Calculated properties

1. IrTi2Zn (Fm-3m), no spin: r2SCAN formation energy from the elements -0.56 eV/atom